## RhCo(001) slab in I41/amd, No. 141, thickness t = 12.9 Å
HSE12s results
net spin moment: 1.69 μB/atom

## AgAlO2 in I-42d, No. 122
r2SCAN+D3(BJ)-ATM results
calculated largest energy gap near the Fermi level: 1.178 eV
calculated HOMO-LUMO gap: 1.178 eV
experimental value: AgAlO2 (β, cristobalite type): band gap 2.95 eV

## Zn5STe4 in Imm2, No. 44
hybrid DFT (HSE06) results
formation energy: -0.66 eV atom⁻¹

## Ca2GaAl2 in C2/m, No. 12, lithium atom occupying a gallium lattice site (Li_Ga), 1 out of 6
hybrid DFT (HSE06) results
substitution energy E_sub: 1.25 eV

## kagome-staircase Ni3V2O8, palladium atom occupying a nickel lattice site (Pd_Ni) (site 1 of 2), 1 out of 6
hybrid DFT (HSE06) results
remark: doubtful: it includes the strain energy of another functional's geometry
substitution energy E_sub: 3.66 eV

## AgNCO in Cmcm, No. 63, chlorine atom occupying an oxygen lattice site (Cl_O), x_Cl = 12.5%
TASK results
net spin magnetic moment per cell: 0.998 Bohr magnetons
largest on-site spin moment: 0.172 Bohr magnetons

## BaPd2InAl in P4/nmm, No. 129
r2SCAN+rVV10 results
formation energy: -0.70 eV atom⁻¹

## Ca2RhIn3 in P63/mmc, No. 194, neutral rhodium monovacancy (V_Rh), periodic cell with 36 atoms
DFT (r2SCAN) results
density of states N(E) averaged over approximately EF ± 0.4 eV: 0.481 states/eV per atom

## GeBiSbTe4 in P2, neutral Bi-on-Te antisite (next to 1 Bi, 1 Ge and 2 Sb), 28-atom cell, from the pure elements
DFT (PBEsol) results
defect formation energy: 0.52 eV

## Sr2ZrAlO6 in Fm-3m, No. 225, tungsten atom occupying a zirconium lattice site (W_Zr), 1 out of 4
vdW-DF3-opt1 results
remark: doubtful: it includes the strain energy of another functional's geometry
substitution energy E_sub: -1.04 eV

## In5Ga3Se8 in Pm, No. 6
M06-SX results
calculated largest energy gap near the Fermi level: 1.433 eV
calculated HOMO-LUMO gap: 1.433 eV

## AgCu4 in P4/mmm, No. 123
DFT (r2SCAN) results
unit-cell parameter a: 2.703 Å
unit-cell parameter c: 17.31 Å
ρ: 9.507 g cm⁻³
avg. NN distance rNN: 2.553 Å
min. internuclear distance: 2.488 Å